Calculations on As1 S2 Sc1 (P1) with PET-MAD-S 1.6 (machine-learned potential) (remark: without LO-TO splitting) yield a highest-frequency Γ mode without LO–TO splitting of 370 cm^-1. Calculations on TaNbBi2 intermetallic (Pmm2) with DFT (PBEsol) (remark: without LO-TO splitting) yield a highest-frequency Γ mode without LO–TO splitting of 215 cm^-1. With r2SCAN meta-GGA, we obtain for D019 Fe3Sn (P6_3/mmc) (+1% uniaxial deformation along [1-100], cell otherwise fixed) (remark: without LO-TO splitting) a highest-frequency Γ mode without LO–TO splitting of 264 cm^-1. With MACE-MPA-0 (machine-learned potential), we obtain for C1 N3 Nb2 Zr2 (Cmmm) (remark: without LO-TO splitting) a highest-frequency Γ mode without LO–TO splitting of 573 cm^-1. With DFT (PBEsol), we obtain for lanthanum platinum zinc silicide (LaPt2ZnSi2) (P-3m1) (remark: without LO-TO splitting) a highest-frequency Γ mode without LO–TO splitting of 314 cm^-1. Calculations on Al1 N3 P3 Sb5 (P3m1) with DFT (PBEsol) (remark: doubtful: it relaxed to a cell whose proportions differ from the given one's by over 8%; without LO-TO splitting) yield a highest-frequency Γ mode without LO–TO splitting of 603 cm^-1. With r2SCAN+D3(BJ), we obtain for As2Se3 (C2/m) (+3% uniaxial strain along [100], other dimensions held) (remark: without LO-TO splitting) a highest-frequency Γ mode without LO–TO splitting of 252 cm^-1. Calculations on tantalum titanium nitride (TaTiN2) (P31m) with DFT (PBEsol) (remark: without LO-TO splitting) yield a highest-frequency Γ mode without LO–TO splitting of 709 cm^-1. With MACE-MPA-0 (machine-learned potential), we obtain for Ir4Ni intermetallic (Immm) (remark: without LO-TO splitting) a highest-frequency Γ mode without LO–TO splitting of 189 cm^-1. Calculations on Ba2CuZnO4 (P4/mmm) with SevenNet-l3i5 (machine-learned potential) (remark: without LO-TO splitting) yield a highest-frequency Γ mode without LO–TO splitting of 767 cm^-1. With rVV10, we obtain for aluminum sulfide (AlS) (Fmm2) (remark: without LO-TO splitting) a highest-frequency Γ mode without LO–TO splitting of 481 cm^-1. Calculations on H2 Hf1 S1 (Pmn2_1) with MACE-MPA-0 (machine-learned potential) (remark: without LO-TO splitting) yield a highest-frequency Γ mode without LO–TO splitting of 1338 cm^-1. Calculations on Ga2 In2 N1 Sb3 (P3m1) with PET-MAD-S 1.6 (machine-learned potential) (remark: without LO-TO splitting) yield a highest-frequency Γ mode without LO–TO splitting of 541 cm^-1. Calculations on C1 Ge2 Si5 (Pmm2) with HSE06 hybrid DFT (remark: without LO-TO splitting) yield a highest-frequency Γ mode without LO–TO splitting of 732 cm^-1. Calculations on Cd5HgZn2Se8 (P3m1) with PET-OMAD-S (machine-learned potential) (remark: without LO-TO splitting) yield a highest-frequency Γ mode without LO–TO splitting of 219 cm^-1. With DFT (PBEsol), we obtain for titanium indium nitride (Ti3InN) (Cmmm) (remark: without LO-TO splitting) a highest-frequency Γ mode without LO–TO splitting of 679 cm^-1.